Calculated properties

binary-encounter-Bethe (BEB) theory on Hartree-Fock orbitals with an ωB97M-V threshold predicts that gaseous CHCl (name: chloromethylene) (remark: not checked against measurements; a ground state's spin is unsure) has a total electron-impact ionization cross section at 70 eV of 5.48 Å², a total electron-impact ionization cross section at 100 eV of 5.29 Å², a total electron-impact ionization cross section at 200 eV of 4.13 Å², a total electron-impact ionization cross section at 500 eV of 2.38 Å² and a total electron-impact ionization cross section at 1000 eV of 1.43 Å². binary-encounter-Bethe (BEB) theory on Hartree-Fock orbitals with an ωB97M-V threshold predicts that gaseous SiF2(NEtMe) (name: (ethylmethylamido)difluorosilicon) (remark: not checked against measurements) has a total electron-impact ionization cross section at 70 eV of 13.6 Å², a total electron-impact ionization cross section at 100 eV of 13.7 Å², a total electron-impact ionization cross section at 200 eV of 11.4 Å², a total electron-impact ionization cross section at 500 eV of 6.99 Å² and a total electron-impact ionization cross section at 1000 eV of 4.31 Å².